DFT results

At the r2SCAN on a learned potential's paths level, B_i diffusion in hP12-WB2 (No. 194) (path: the easiest) shows a migration barrier of 1.37 eV.

At the r2SCAN with HSE06 band edges level, As vacancy in ZnGa2SiAs4 (I-42m) shows a transition level above valence band (-2/-3) of 1.24 eV and a transition level below conduction band (-2/-3) of 0.44 eV.

According to r2SCAN+rVV10 with HSE06 band edges, In_Cd in CdMg2SeS2 (No. 36) (remark: further charges may be stable) has a unpaired electrons (charge +1) of 0.00 and a unpaired electrons (charge 0) of 1.

At the r²SCAN level, MoTi4C4 (No. 87) shows a nearest neighbours (Ti–C) of 2.05 Å and a nearest neighbours (Mo–C) of 2.13 Å.

According to r²SCAN, the (10-11) surface of ScAl3 (P63/mmc) (ending in half a plane of Sc over half a plane of Al and 2 Al) has a work function of 4.08 eV.

According to r²SCAN, SnSr4O6 (11-20) (No. 167) (terminated by 2 Sr, with 2 O beneath, from the bulk band edges) has an electron affinity of 0.57 eV.

At the r²SCAN level, SnAuSm (10-12) (No. 186) (Au-terminated, with Sn beneath) shows a work function of 3.68 eV.

At the r²SCAN level, HfSiSe (001) (No. 129) (Se-terminated, with Hf beneath) shows a work function of 4.75 eV.

At the r²SCAN level, K migration by the interstitial mechanism in ZnO (P63mc) (wurtzite, charge +1) shows a migration barrier (within the (0 0 1) plane) of 0.37 eV and a upper bound on the migration barrier (in all three dimensions) of 0.88 eV.

At the r²SCAN level, Pt2Mo-type Ni2V (001) (No. 71) (Ni-terminated, with V beneath) shows a work function of 4.92 eV.

According to r2SCAN with HSE06 band edges, N on O's site in In3AlO6 (R-3) (site 18f at 0.02 0.2 0.4, in the growth that favours it most) (remark: further charges may be stable) has a formation energy with Fermi level at valence band top (charge +3) of -0.23 eV, a formation energy with Fermi level at valence band top (charge +1) of 1.84 eV, a formation energy with Fermi level at valence band top (charge 0) of 3.04 eV and a formation energy with Fermi level at valence band top (charge -1) of 5.15 eV.

According to r2SCAN+rVV10, C12H10Cl3N2Sb (001) (No. 2) (Cl-terminated, with 5 H beneath) has an outer atoms move out from slab middle (Cl) of -0.19 Å.

At the r2SCAN with HSE06 band edges level, S_F in AlSrF5 (No. 14) (atomic position 4e: 0.22, 0.61, 0.85) (remark: further charges may be stable) shows a unpaired electrons (charge +3) of 0.00, a unpaired electrons (charge +2) of 1, a unpaired electrons (charge +1) of 0.00, a unpaired electrons (charge 0) of 1 and a unpaired electrons (charge -1) of 0.00.

According to r²SCAN, the (111) surface of Ba2HoRuO6 (Fm-3m) (ending in half a plane of Ho over BaO3) (remark: 4f moments left out) has a moment within spheres of topmost atoms (Ru) of 1.41 μB.

According to r2SCAN with HSE06 band edges, V_O in H-type La2Si2O7 (No. 2) (2i Wyckoff site with reduced coordinates (0.06, 0.98, 0.15)) (remark: further charges may be stable) has a transition level above valence band (-1/-2) of 6.38 eV and a transition level below conduction band (-1/-2) of 0.46 eV.

At the r2SCAN with HSE06 band edges level, Cl on O's site in CeSiO4 (I41/amd) (remark: further charges may be stable) shows an emission width at 300 K (hole capture at charge 0) of 0.49 eV.